Calculated properties

Within DFT-r2SCAN, the (001) surface of orthorhombic ZnSb (space group Pbca) (4.0 Å film) is found to have a mean nearest-neighbor separation of 2.515 Å, a vertical distance between the film's topmost and bottommost nuclei of 2.189 Å and a minimum nearest-neighbour distance of 2.486 Å.